Simulation summary

Within DFT-HSE06, Bi3OBr7 in #156 is found to have a calculated least direct gap of 3.05 eV, a calculated band gap with spin-orbit coupling of 2.12 eV and a calculated least direct gap with spin-orbit coupling of 2.39 eV.
Y3Ir2Zn in #123 was studied in DFT-r2SCAN, where its reflectance (450 nm) equals 36 %, its reflectance (550 nm) equals 46 %, its reflectance (633 nm) equals 57 % and its reflectance (650 nm) equals 60 %.
C9H11BO4 in P-1 was studied in r2SCAN+rVV10, where its bulk over shear modulus equals 1.98, its longitudinal sound speed equals 4.14 km/s, its transverse sound speed equals 2.27 km/s, its mean sound speed equals 2.53 km/s, its Debye temperature equals 370 K and its minimum lattice thermal conductivity equals 1.2 W/(m K).
TlMnBr2F in #123 was studied in r2SCAN+U+rVV10, where its formation energy equals -1.62 eV/atom.
SrTa2Nb2O6 in #123 was studied in DFT-r2SCAN, where its states at the Fermi level equals 0.17 per eV per atom.
Na2PaTi2S6 in #12 was studied in DFT-r2SCAN, where its calculated band gap equals 0.00 eV.
Cs3Tl3SrI8 in #166 was studied in r2SCAN+rVV10, where its band centre from the valence band top (filled shells, I 5p) equals -1.10 eV.
Within r2SCAN+rVV10, NaAl2Br8 in #12 is found to have a nearest neighbours (Al–Br) of 2.30 Å and a nearest neighbours (Na–Br) of 2.92 Å.